Computed values

B2GP-PLYP-D3(BJ)//ωB97X-D3(BJ) run on reaction GeHF3(g) + e⁻ → GeHF2⁺(g) + F⁻(g) + e⁻ (remark: not checked against measurements) finished: thermochemical threshold Eth(0 K) = 11.07 eV
B2GP-PLYP-D3(BJ)//ωB97X-D3(BJ) run on the gas-phase dissociative ionization e⁻ + WBr2 → WBr + Br⁺ + 2 e⁻ (remark: not checked against measurements) finished: thermochemical threshold Eth(0 K) = 15.68 eV
B2GP-PLYP-D3(BJ)//ωB97X-D3(BJ) run on TaH⁻ formation by electron attachment to gas-phase TaH2 with loss of a neutral hydrogen atom (remark: not checked against measurements; a ground state's spin is unsure) finished: thermochemical threshold Eth(0 K) = 2.05 eV
PBE0-D3(BJ)//ωB97X-D3(BJ) run on reaction TaCl4(NSi2H6)(g) + e⁻ → TaCl3(NSi2H6)(g) + Cl⁻(g) (remark: not checked against measurements) finished: thermochemical threshold Eth(0 K) = 0.34 eV
ωB97M-V//ωB97X-D3(BJ) run on gas-phase dissociative ionization e⁻ + SiPh(OMe)2 → Si(OMe)2 + Ph⁺ + 2 e⁻ (remark: not checked against measurements) finished: thermochemical threshold Eth(0 K) = 10.07 eV
ωB97M-V//ωB97X-D3(BJ) run on gas-phase electron–Nb(SiH3)Cl4 collision process yielding the Nb(SiH3)Cl3⁺ fragment ion, a neutral Cl atom and 2 free electrons (remark: not checked against measurements) finished: thermochemical threshold Eth(0 K) = 10.97 eV
B2GP-PLYP-D3(BJ)//ωB97X-D3(BJ) run on CF2CF2CFO⁻ formation by electron attachment to gas-phase C2F5COF with loss of a neutral fluorine atom, parent molecule: pentafluoropropionyl fluoride (remark: not checked against measurements) finished: thermochemical threshold Eth(0 K) = 3.04 eV
CCSD(T)//ωB97X-D3(BJ) run on gas-phase electron-impact dissociative ionization SnCl2(CO) + e⁻ → Cl⁺ + SnCl(CO) + 2e⁻ (remark: not checked against measurements) finished: thermochemical threshold Eth(0 K) = 16.82 eV
PBE0-D3(BJ)//ωB97X-D3(BJ) run on reaction POF(g) + e⁻ → PO(g) + F⁻(g) (remark: not checked against measurements) finished: thermochemical threshold Eth(0 K) = 2.26 eV
PBE0-D3(BJ)//ωB97X-D3(BJ) run on gas-phase dissociative electron attachment e⁻ + GaMe(OMe) → Ga(OMe) + CH3⁻ (remark: not checked against measurements) finished: thermochemical threshold Eth(0 K) = 1.01 eV
PBE0-D3(BJ)//ωB97X-D3(BJ) run on gas-phase dissociative electron attachment e⁻ + InCl3(py) → InCl2(py)⁻ (as loosely held pieces) + Cl, py: pyridine (remark: not checked against measurements) finished: thermochemical threshold Eth(0 K) = 1.33 eV
ωB97M-V//ωB97X-D3(BJ) run on dissociative electron capture by gaseous SiF3(NiPr2) to form the SiF3⁻ anion and neutral NiPr2 (remark: not checked against measurements) finished: thermochemical threshold Eth(0 K) = 2.04 eV